Computed values

DFT (r2SCAN) run on [1-100] symmetric tilt grain boundary with boundary plane (33-64) in hcp Ru (remark: a lower structure may exist; may depend on the cell's size) finished: shortest ruthenium-ruthenium distance = 2.41 angstrom